Simulation summary

Task: estimate the HSE06 result for Mg2PN3 (space group Cmc21).
Answer: mean electron effective mass 0.40 electron masses

Q: What does r²SCAN give for Pb$_{2}$GeSe$_{4}$ (space group P2$_{1}$/m, no. 11) (keeping the Ba$_{2}$GeSe$_{4}$ lattice)?
A: The mean electron effective mass is 0.32 electron masses.

Q: What does r²SCAN+D3(BJ) give for C2H10N2O5 (space group P21212) (at 4 GPa)?
A: The mean electron effective mass is 1.60 electron masses.

Task: estimate the PBEsol result for Y3InS6 (space group Cmc21) (-0.75% uniaxial strain along [100]).
Answer: mean electron effective mass 0.80 electron masses

Q: What does WC give for Zn2MoO4 (space group C2/c) (+2.4% uniaxial strain along [010]) (remark: doubtful)?
A: The mean electron effective mass is 0.49 electron masses.

Task: estimate the HSE06 result for wurtzite gallium(III) phosphide (space group P6$_{3}$mc, no. 186) (P = 2 GPa) (remark: doubtful).
Answer: mean electron effective mass 0.31 electron masses
In experiments on GaP (zincblende, F-43m) at ambient pressure, the electron mass is 0.35 m_e.

Q: What does SCAN give for MgAl2O4 spinel (space group Fd-3m)?
A: The mean electron effective mass is 0.39 electron masses.

Q: What does r²SCAN+rVV10 give for GeIBr (space group C2/m)?
A: The mean electron effective mass is 0.34 electron masses.

Task: estimate the r²SCAN result for ZrO2 (space group Pca21) (+4.5% shear strain between [010] and [100]) (remark: doubtful).
Answer: mean electron effective mass 1.91 electron masses

Task: estimate the r²SCAN result for MoMg$_{3}$N$_{4}$ (space group Pmn2$_{1}$, no. 31) ((010)-plane biaxial strain: +0.75%) (remark: doubtful).
Answer: mean electron effective mass 2.69 electron masses

Task: estimate the PBEsol result for ordered Mg$_{1.5}$Zn$_{0.5}$AlPN$_{4}$ (space group P1, no. 1).
Answer: mean electron effective mass 0.37 electron masses

Task: estimate the MGGAC result for SrHOBr (space group P6$_{3}$mc, no. 186).
Answer: mean electron effective mass 0.40 electron masses

Q: What does r²SCAN give for TiO2(B) (space group C2/m)?
A: The mean electron effective mass is 2.11 electron masses.
Measurements on TiO2 (anatase, I41/amd) find an electron mass of 1 m_e (single crystal).

Task: estimate the rev-vdW-DF2 result for Pb$_{5}$MgSe$_{2}$Te$_{4}$ (space group P3m1, no. 156) (remark: doubtful).
Answer: mean electron effective mass 0.65 electron masses

Task: estimate the PBEsol result for PbLiSeF (space group P4/nmm).
Answer: mean electron effective mass 0.30 electron masses

Q: What does HSE06 give for Zn$_{3}$Mg$_{3}$S$_{2}$Se$_{4}$ (space group P3m1, no. 156) (P = 4 GPa)?
A: The mean electron effective mass is 0.19 electron masses.

Q: What does r²SCAN give for SnFeLaBaO$_{6}$ (space group Pc, no. 7) (remark: not the ground state)?
A: The mean electron effective mass is 2.10 electron masses.

Q: What does PBEsol give for LiNaGeTeO$_{6}$ (space group R3, no. 146) (keeping the NaLiTiTeO$_{6}$ lattice)?
A: The mean electron effective mass is 0.46 electron masses.

Task: estimate the r²SCAN+D3(BJ) result for C$_{10}$H$_{4}$Cl$_{2}$N$_{4}$Se$_{4}$ (space group P2$_{1}$/c, no. 14) (remark: doubtful).
Answer: mean electron effective mass 0.78 electron masses

Q: What does PBEsol give for LiYBaTe$_{3}$ (space group Cmcm, no. 63)?
A: The mean electron effective mass is 0.41 electron masses.

Q: What does PBEsol give for BaGa2P2O7 (space group R32) (remark: doubtful: the cell's symmetry or starting geometry may have kept it from a lower structure)?
A: The mean electron effective mass is 2.04 electron masses.

Task: estimate the rSCAN result for Hg$_{3}$BeS$_{4}$ (space group P$\bar{4}$3m, no. 215).
Answer: mean electron effective mass 0.12 electron masses

Q: What does HSE06 give for Cs$_{6}$TeSO$_{8}$F$_{2}$ (space group F$\bar{4}$3m, no. 216) ((111)-plane biaxial strain: -1.5%)?
A: The mean electron effective mass is 0.75 electron masses.

Q: What does r²SCAN+D3(BJ) give for Al$_{5}$InP$_{6}$ (space group C222, no. 21) ((001)-plane biaxial strain: -2.25%)?
A: The mean electron effective mass is 0.34 electron masses.